First-principles data

At the r²SCAN level, helium in an interstitial position in Sc4HfN4 in No. 166 shows a binding energy of one added He atom of -1.93 eV, a volume that one added He atom takes up of 3.6 Å³ and a change of the cell's net moment with one He atom added of 0.00 μB.